First-principles data

Calculations on the reaction O-H* + Hf(NO3)4 → O-Hf(NO3)3* + HNO3 at a full inhibitor layer of butanethiol (bound by BuSH + OH* → C4H9S* + H2O; 3.3 per nm²), less one molecule per cell, on amorphous HfO2 with 6.7 OH per nm² (1.19 nm² cell, gas at 10 Pa) with transition-state theory on optB88-vdW//r²SCAN+rVV10 (remark: not checked against measurements; a higher saddle may lie on the way; an unconfirmed saddle; one patch of a glass that a learned potential made; with estimated vibrations) yield a log10 of the site-normalised net rate (s⁻¹) at 150 °C, parallel reactions not considered of 4.1, a log10 of the site-normalised net rate (s⁻¹) at 250 °C, parallel reactions not considered of 4.0 and a log10 of the site-normalised net rate (s⁻¹) at 350 °C, parallel reactions not considered of 4.0.
Calculations on the reaction Ru(acac)2(CO)2 → Ru(acac)2(CO)* + CO (Ru(acac)2(CO)2 = bis(acetylacetonato)dicarbonylruthenium) on TiN(111) capped by 1 ML O in the next-layer N positions, with one in three O bearing H (1.62 nm² cell) with r²SCAN+rVV10 yield a length of the new Ru-O bond in the product of 2.19 Å.